Simulation summary

| formula | space group | method | result |
|---|---|---|---|
| Ru4Rh2Pt3 | C2/m | r2SCAN meta-GGA | ħω_p (intraband, unscreened) 5.64 eV; unscreened plasma energy (minimum over polarisation directions) 5.41 eV; Q_LSP (−ε′/ε″) at 633 nm 0.82; solar absorptance of an opaque sample 20 %; visible light transmittance of a 10 nm film 8 %; width of the photon-energy range with hyperbolic dispersion 0.00 eV |
| NiPtAs₄ | P2₁/c | r2SCAN meta-GGA | closest Ni–As contact distance 2.39 angstrom; closest Pt–As contact distance 2.49 angstrom |
| Hf₂Zr₃Sb₃ | P6₃/mcm | r2SCAN meta-GGA | Vzz at the Hf nucleus -8.98 ×10²¹ V/m²; asymmetry parameter of the electric field gradient at Hf 0.00; unsigned quadrupole coupling constant (QCC) of Hf 732 MHz; highest Hf NQR frequency 157 MHz; Vzz at the Zr nucleus -3.09 ×10²¹ V/m²; asymmetry parameter of the electric field gradient at Zr 0.12 |
| SrLuCuSe₂S | Cmcm | r2SCAN meta-GGA | effective hole mass parallel to a 0.41 m_e; hole effective mass along the b axis 1.3 m_e; hole effective mass along c 1.5 m_e |